compound & symmetry & system & method & S vibrational energy ħω (lowest of three modes, frozen host lattice) [meV] & S vibrational energy ħω (middle of three modes, frozen host lattice) [meV] & highest vibrational mode energy ħω of S (host atoms fixed) [meV] \\
\hline
Al & Fm-3m & interstitial S, most stable site, S next to 4 Al & r2SCAN & 42 & 42 & 42 \\